Q: What does HSE give for copper-site cadmium in Ag2CuAsO4 (P1, no. 1) (with 20% cadmium)?
A: The calculated widest gap near the Fermi level is 0.818 eV and the calculated gap between filled and empty levels is 0.000 eV.

Q: What does B1WC give for a neutral sulfur self-interstitial in Hf4ZrS9Se (P3m1, no. 156) (45-atom simulation cell)?
A: The calculated widest gap near the Fermi level is 1.348 eV and the calculated gap between filled and empty levels is 1.348 eV.

Task: estimate the LDA result for Sc3Ga2Al3N8 (P3m1, no. 156).
Answer: calculated widest gap near the Fermi level 2.622 eV and calculated gap between filled and empty levels 2.622 eV

Q: What does AM05 give for Sb substituting for Te in MgTe2 (Pnnm) (1 in 32)?
A: The calculated widest gap near the Fermi level is 0.402 eV and the calculated gap between filled and empty levels is 0.000 eV.

Task: estimate the HSE result for In substituting for Tl (site 1 of 2) in AcYTl2Se4 (P2/m) (1 in 8).
Answer: calculated widest gap near the Fermi level 1.902 eV and calculated gap between filled and empty levels 1.902 eV

Q: What does HSE give for the neutral tellurium vacancy (site 4 of 8) in Hg5Zn3Te8 (P1, no. 1) (32-atom simulation cell)?
A: The calculated widest gap near the Fermi level is 1.070 eV and the calculated gap between filled and empty levels is 1.070 eV.

Q: What does r²SCAN give for a neutral magnesium antisite on the tin site (site 1 of 2) in MgPb3Sn2Se6 (P3m1, no. 156) (36-atom simulation cell)?
A: The calculated widest gap near the Fermi level is 0.662 eV and the calculated gap between filled and empty levels is 0.662 eV.

Q: What does HSE give for a neutral silver self-interstitial in KAgRuCl6 (P312, no. 149) (27-atom simulation cell) (remark: doubtful: the cells may be in different spin or electronic states, so their differences needn't come from the stated change)?
A: The calculated widest gap near the Fermi level is 1.069 eV.

Task: estimate the RS-DDH result for Na2ZrSe3 (C2/m, no. 12).
Answer: calculated widest gap near the Fermi level 2.213 eV and calculated gap between filled and empty levels 2.213 eV

Task: estimate the HSE result for Ba6HfO8 (Fm-3m, no. 225).
Answer: calculated widest gap near the Fermi level 3.728 eV and calculated gap between filled and empty levels 3.728 eV

Q: What does r²SCAN+D3(BJ) give for a neutral Hf vacancy (next to 6 Se) in Hf3Se4Te2 (C2/m) (27-atom cell)?
A: The calculated widest gap near the Fermi level is 0.420 eV and the calculated gap between filled and empty levels is 0.000 eV.

Task: estimate the optB88-vdW result for Sb12P2Se14Te7 (R3, no. 146) (two widely spaced dopants).
Answer: calculated widest gap near the Fermi level 0.411 eV and calculated gap between filled and empty levels 0.411 eV